First-principles data

La2Fe2Co15 [R-3m]; DFT (r2SCAN); crystallographic density D_x 8.37 g/cm^3; energy relative to the most stable decomposition products 54 meV/atom; crystal binding energy relative to isolated atoms 4.65 eV atom⁻¹; density of states at the Fermi level 0.73 per eV per atom
Pu3Co [Cmcm]; DFT (r2SCAN); magnetic moment per atom 0.00 μB/atom
Sr2PtB10 [Pbam]; HSEsol; formation energy per atom -0.48 eV atom⁻¹
V₃MoO₆ [R32, #155]; DFT (r2SCAN) (remark: the magnetic order is undecided); highest magnetic moment on any atom 1.51 Bohr magnetons; saturation magnetic polarisation J_s 0.45 T
CaCo₂Ge₂ [I4/mmm, #139]; DFT (r2SCAN); cell volume per atom 16.4 A^3/atom
Ba(ClO3)2·H2O [C2/c]; DFT (r2SCAN); modulus of rigidity 15 GPa; tensile modulus 39 GPa
FeSi-type RuGe; DFT-PBEsol; formation energy per atom -0.32 eV atom⁻¹
Li3FeIn2O6 [Fddd]; hybrid DFT (HSE06); highest magnetic moment on any atom 4.07 Bohr magnetons; saturation magnetic polarisation J_s 0.00 T; magnetic energy difference ΔE = E_other − E_FM (lowest-energy other order) -8 meV per magnetic atom
HfNiGa [P-62m], (20-21) surface, no spin; DFT (r2SCAN); surface energy 2.14 J/m^2
Pb₆S₅ [C2/m, #12]; HSE06 with spin-orbit coupling; decrease in the HSE06 bandgap on including SOC 0.00 eV
RuRh(10-11) slab [P-6m2, #187]; DFT (r2SCAN); surface energy 2.71 J/m^2
Cd5TeSe4 [I-4], (120) surface; r2SCAN+rVV10; surface energy 0.45 J/m^2